Computed values

When Os_Al in AlN (charge +3, spin 1, about C3v symmetry, nucleus: Al with 4 N at 1.86 to 2.01 Å, 3.23 Å from the atom with the most spin, mean of 3 alike) is calculated with DFT-HSE06 (remark: the isotropic part lacks core polarization), the ²⁷Al principal hyperfine constant Aii (smallest in magnitude) is 0.31 MHz, the principal ²⁷Al hyperfine coupling of second-largest magnitude is 0.61 MHz and the ²⁷Al principal hyperfine constant Aii (largest in magnitude) is 5.46 MHz.
We ran DFT-HSE06 on a Mg_Al-C_Al pair in sapphire (Al2O3) (charge -1, spin 1/2, about C1 symmetry, nucleus: Al with 6 O at 1.83 to 2.08 Å, 3.14 Å from the atom with the most spin) (remark: the isotropic part lacks core polarization) and found that its ²⁷Al principal hyperfine constant Aii (smallest in magnitude) is 12.9 MHz, its principal ²⁷Al hyperfine coupling of second-largest magnitude is 13.1 MHz and its ²⁷Al principal hyperfine constant Aii (largest in magnitude) is 17.3 MHz.